Calculated properties

Ni₃Ag₂Cu₂ (I4mm, #107)
functional: EAM (force field)
average volume per atom: 13.4 Å³ per atom